Calculated properties

Crystal; Space group; Functional; Remark; Result
Fe₅GaAl₂; I4/mmm; r²SCAN+DMFT at 600 K with a fixed double counting, paramagnetic, with an assumed rate for phonons; -; "ρ(T = 600 K) calculated within DMFT 121 micro-ohm cm; thermopower S (DMFT, PM phase, 600 K) 21 μV K⁻¹"
VCo; Pm-3m; r²SCAN+DMFT at 600 K with a fixed double counting, paramagnetic, with an assumed rate for phonons; with mostly assumed scattering; ρ(T = 600 K) calculated within DMFT 35 micro-ohm cm